Simulation summary

compound & space group & functional & E$_{form}$ [eV per atom] \\
\hline
LiCuVO4 & Imma & LDA & -2.07 \\